Simulation summary

1. SrNi4In2 in I4/mcm, (101) surface, 8.3 Å film: vdW-DF-cx N(E) within ~0.2 eV of E_F 0.864 states/eV per atom
2. Ti3Nb2Al2C3 in R-3m, neutral Nb vacancy, 40-atom cell: DFT (PBEsol) N(E) within ~0.4 eV of E_F 0.414 states/eV per atom
3. Hf4ZrC4N in R3m: hybrid DFT (HSE06) N(E) within ~0.4 eV of E_F 0.117 states/eV per atom
4. HfSbTi2 in Cmcm, (110)-oriented surface, t_film = 7.6 Å: DFT (PBEsol) surface energy 2.15 J/m^2
5. niobium pentoxide (Nb2O5) in P-1, Al on the Nb site (AlNb), 1-in-8 replacement: DFT (r2SCAN) cell spin magnetic moment 2 Bohr magnetons, largest local spin magnetic moment μ_spin 1.105 Bohr magnetons
6. CdNa2STe in P3m1, (11-20)-oriented surface, t_film = 9.1 Å: MS-PBEl VBM depth below vacuum 4.67 eV
7. Au3Sb2 in Pbam: r2SCAN+SOC (remark: doubtful: it includes the strain energy of another functional's geometry) ΔH_f 0.01 eV per atom
8. C2HfSi in Pmc21, (010)-oriented surface, t_film = 6.2 Å: hybrid DFT (HSE06) average nearest-neighbor distance 1.949 Å, film thickness (nucleus to nucleus) 3.990 Å, shortest nearest-neighbor distance 1.897 Å
9. AlIn6PSb6 in P1, neutral vacancy on the In sublattice (VIn) (site 2 of 6), 28-atom host supercell: DFT (r2SCAN) average outward relaxation of the first-neighbor shell around the defect -0.330 Å, maximum atomic displacement in the host lattice 0.468 Å
10. BiO6PtRa in P312, neutral Pt interstitial (Pt_i), 27-atom host supercell: N12 N(E) within ~0.4 eV of E_F 0.624 states/eV per atom
11. S2Se8Sn4Zr in P3m1, P on the Se site (PSe) (site 5 of 8), 1-in-24 replacement: rVV10 (remark: doubtful) ΔE_sub 1.68 eV
12. Fe3Pt2 in I4/mmm, (001)-oriented surface, t_film = 9.2 Å: DFT (PBEsol) surface energy 2.79 J/m^2
13. AlCu4Pt3 in R3m, Au on the Cu site (AuCu) (site 3 of 4), Au doping level: 25%: DFT (PBEsol) N(E) within ~0.4 eV of E_F 0.605 states/eV per atom
14. BiGaGe3Te6 in Cm, neutral vacancy on the Te sublattice (VTe) (site 2 of 6), 33-atom host supercell: rVV10 N(E) within ~0.4 eV of E_F 0.382 states/eV per atom
15. Cu2NiZn3 in P4/mmm: MS1 N(E) within ~0.2 eV of E_F 0.337 states/eV per atom
16. S3SeSnSr2 in Ama2, neutral vacancy on the Se sublattice (VSe), 28-atom simulation cell, with respect to the elemental phases: hybrid DFT (HSE06) formation energy 1.77 eV
17. MnSnSe4 in P2/m, sheet, 1 layer: r2SCAN+rVV10 N(E) within ~0.2 eV of E_F 0.131 states/eV per atom, spin polarization around the Fermi energy 22.42 %, largest local spin magnetic moment μ_spin 3.392 Bohr magnetons
18. CsHgNaTe2 in I-4m2, (100)-oriented surface, t_film = 4.8 Å: hybrid DFT (HSE06) VBM depth below vacuum 4.48 eV
19. Nb5Se4 in I4/m, Ni on the Nb site (NiNb) (7-fold site), 1-in-15 replacement: hybrid DFT (HSE06) N(E) within ~0.4 eV of E_F 0.355 states/eV per atom
20. Ge4Si3Sn5 in Cm, Bi on the Sn site (BiSn) (next to 1 Ge and 3 Sn), 1-in-15 replacement: DFT (PBEsol) ΔE_sub 0.57 eV
21. L10 IrV in P4/mmm: r2SCAN+SOC N(E) within ~0.4 eV of E_F 1.049 states/eV per atom
22. S8TiZr3, P on the S site (PS) (next to 1 Ti and 2 Zr) in a sheet, 1-in-24 replacement: BEEF-vdW (remark: doubtful: it includes the strain energy of another functional's geometry) ΔE_sub 2.58 eV
23. CdPb2Se4Sn in R-3m, neutral Pb on the Sn site (PbSn), 32-atom simulation cell, with respect to the elemental phases: DFT (r2SCAN) formation energy -0.53 eV
24. Pt5Rh2 in C2/m, (001)-oriented surface, t_film = 18.2 Å: DFT (PBEsol) surface energy 2.46 J/m^2
25. Ga3Y4Zn in Imm2, (100)-oriented surface, t_film = 7.9 Å: r2SCAN+rVV10 N(E) within ~0.2 eV of E_F 0.701 states/eV per atom
26. wurtz-stannite copper zinc silicon sulfide: DD-r2SCANH calculated widest DOS gap near the Fermi level E_F 2.885 eV, calculated HOMO-LUMO energy gap ΔE_HL 2.885 eV; vs measured: band gap = 3.04 eV (orthorhombic, wurtzite-derived)
27. Ni4Si in I4/m, Zn on the Ni site (ZnNi), Zn doping level: 6.25%: DFT (PBEsol) N(E) within ~0.4 eV of E_F 0.989 states/eV per atom
28. Au2CaSrZn2 in P-3m1, (11-20)-oriented surface, t_film = 4.5 Å: PET-MAD-S 1.6 (machine-learned potential) surface energy 0.79 J/m^2
29. CuMnSe3Sr in P21/m, neutral Mn on the Cu site (MnCu), 24-atom simulation cell, with respect to the elemental phases: DFT (PBEsol) formation energy 0.32 eV
30. Ag9In2Sr3 in C2/m, Mg on the In site (MgIn), 1-in-4 replacement: hybrid DFT (HSE06) N(E) within ~0.4 eV of E_F 0.369 states/eV per atom
31. Ir2Mg6Rh, (0001) surface slab, roughly 8 angstroms thick, using the ordered phase's crystallographic axes: hybrid DFT (HSE06) calculated bandgap energy 0.00 eV
32. Ti2WSi2 in P4/mbm, (100) surface, 9.7 Å film: HISS+SOC calculated bandgap energy 0.00 eV